DFT results

low-density a-InGaZnO4 model with ρ = 5.53 g·cm⁻³, In atom (bonded to 5 O and 1 H; to 5 O without the defect; 2.30 Å from the defect) at interstitial H (charge -1; as H on metal; nearest metals In at 1.8 Å, In at 2.3 Å, Ga at 3.2 Å, Zn at 3.5 Å and Ga at 3.5 Å) by HSE06 on r2SCAN geometries (remark: such values missed their lab check, which had only other elements; a learned potential made the glass; usually not the lowest form at this charge) -> ¹¹⁵In NMR quadrupolar coupling parameter C_Q 268 MHz